Calculated properties

According to HSE06 ΔSCF on r²SCAN geometries, an O atom (neighbours Ga at 1.83 Å (which has 4 O), In at 2.15 Å (6 O), In at 2.16 Å (5 O); 2.68 Å from the defect) at interstitial H (charge -1; as H on metal; nearest metals Zn at 1.7 Å, In at 1.9 Å, Zn at 2.6 Å, Ga at 2.8 Å and Ga at 3.0 Å) in a-InGaZnO4 (cooling rate 270 K/ps) (remark: not checked against measurements; a learned potential made the glass; usually not the lowest form at this charge; without the cell's charged background, about 0.2 eV higher per unit of positive charge) has an O 1s core-level binding energy shift relative to the O average in the defect-free film of -0.49 eV.
At the r²SCAN ΔSCF level, germanium at the yttrium position (Ge_Y) in C-type Y2O3 (charge -1, on the Y site with 6 O at 2.28 Å, atom: O with 1 Ge at 2.01 Å and 3 Y at 2.26 to 2.33 Å, 2.0 Å from the defect) (remark: such values missed their lab check) shows an E_B(O 1s) − E_B(O 1s, perfect crystal) of 0.09 eV, an initial-state component of the oxygen 1s XPS chemical shift, referenced to the defect-free host of 0.24 eV and a final-state contribution to the O 1s core-level shift relative to the perfect crystal of -0.15 eV.
At the LAK ΔSCF on r²SCAN geometries level, an O atom (of a hydroxyl; neighbours Zn at 2.05 Å (which has 5 O), In at 2.24 Å (6 O), Zn at 2.24 Å (4 O); H at 0.972 Å; 0.97 Å from the defect) at interstitial H (charge -1; as a hydroxyl; nearest metals Zn at 2.5 Å, In at 2.6 Å, Zn at 2.6 Å, Zn at 2.9 Å and Zn at 3.0 Å) in a-In–Ga–Zn–O with cation ratio In:Ga:Zn = 1:1:2 (remark: a learned potential made the glass; it may ionize in a larger cell; metals trap two of the electrons, and in HSE06 such forms are almost never as stable as charge +1; includes a lasting rearrangement of the glass; without the cell's charged background, about 0.2 eV higher per unit of positive charge) shows an O 1s core-level binding energy shift relative to the O average in the defect-free film of 1.08 eV.
According to LAK ΔSCF on r²SCAN geometries, an O atom (of a hydroxyl; neighbours Zn at 1.96 Å (which has 4 O), Zn at 2.28 Å (5 O), In at 2.53 Å (6 O); H at 0.968 Å; 0.97 Å from the defect) at interstitial H (charge -1; as a hydroxyl; nearest metals Zn at 2.5 Å, In at 2.6 Å, Ga at 2.6 Å, Zn at 2.6 Å and Zn at 2.7 Å) in a-In–Ga–Zn–O with cation ratio In:Ga:Zn = 2:1:2 (remark: a learned potential made the glass; it may ionize in a larger cell; metals trap two of the electrons, and in HSE06 such forms are almost never as stable as charge +1; without the cell's charged background, about 0.2 eV higher per unit of positive charge) has an O 1s core-level binding energy shift relative to the O average in the defect-free film of 0.58 eV.